DFT results

Task: estimate the DFT-LDA result for an SnS-type monolayer of SnSiSSe (Si and S above, Sn and Se below) (in a form with no polar shift, on the polar form's lattice) (remark: not checked against measurements; the gap closes away from the polar form, so it's sensitive to the k-mesh).
Answer: relative energy E_rel with the polar configuration as reference 532.84 meV per 4-atom cell